The (11-20) surface of ScGaN2 in R-3m (6.2 Å film) was studied in DFT-LDA, where its IP equals 4.41 eV.